Calculated properties

trigonal cobalt niobium chloride CoNbCl6 (P312); r2SCAN+U (remark: the magnetic order is undecided); magnetic moment 0.00 Bohr magnetons per atom
tetragonal barium zirconium titanium oxide Ba2ZrTiO6 (P4/mmm); r2SCANh; magnetic moment 0.00 Bohr magnetons per atom
RbAuO2 (Cmcm); r2SCAN meta-GGA; magnetic moment 0.00 Bohr magnetons per atom
CaCo5 (P6/mmm); GGA-PBE; magnetic moment 1.32 Bohr magnetons per atom
Li2BaSnS4 (I-42m); r2SCAN+rVV10; magnetic moment 0.00 Bohr magnetons per atom
tetragonal cesium neodymium telluride CsNd2Te6 (I4/mmm); r2SCAN+rVV10 (remark: 4f moments left out); magnetic moment 0.00 Bohr magnetons per atom
LiCrBr3 (R3c); r2SCAN+rVV10; magnetic moment 0.80 Bohr magnetons per atom
monoclinic manganese vanadium oxide MnV2O5 (Cc); r2SCAN+U; magnetic moment 0.00 Bohr magnetons per atom
monoclinic Cs3BAs2 (C2/c); r2SCAN meta-GGA; magnetic moment 0.00 Bohr magnetons per atom
monoclinic potassium silver tin sulfide K3AgSnS4 (P2/c); r2SCAN meta-GGA; magnetic moment 0.00 Bohr magnetons per atom
orthorhombic titanium cobalt phosphide TiCoP (Pnma); r2SCAN meta-GGA; magnetic moment 0.00 Bohr magnetons per atom
TlSbSe2 (C2/m); r2SCAN meta-GGA; magnetic moment 0.00 Bohr magnetons per atom